DFT results

a-InGaZnO₄ at a low density of 4.75 g/cm³, O atom (neighbours Ga at 1.82 Å (which has 4 O), Zn at 1.94 Å (4 O), In at 2.04 Å (4 O)), no defects, quench #2, broadening = 1 eV, energy calibrated to expt. ZnO peak
functional: r2SCAN with half a core hole
remark: not checked against measurements; a learned potential made the glass
X-ray absorption cross-section σ at O K-edge peak 1 of 2: 1.34 Mb
O K-edge absorption cross section at the 2nd of 2 peaks: 0.65 Mb